DFT results

1. VNi2Ga (1 0 0) surface [I4/mmm, #139], 5.9 Å thick: PBEsol electronic DOS in a window of about ±0.2 eV centered on the Fermi energy 1.037 states/eV per atom
2. SrMgAg5 [I-4m2], (100) surface, 10.8 Å film: r2SCAN electronic DOS in a window of about ±0.2 eV centered on the Fermi energy 0.401 states/eV per atom
3. Ti5WGe2Si2 [Cmmm], (010) surface, 4.4 Å film: optB88-vdW electronic DOS in a window of about ±0.2 eV centered on the Fermi energy 0.729 states/eV per atom
4. Sc3SnO [P4/mbm, #127]: optB88-vdW electronic DOS in a window of about ±0.2 eV centered on the Fermi energy 0.807 states/eV per atom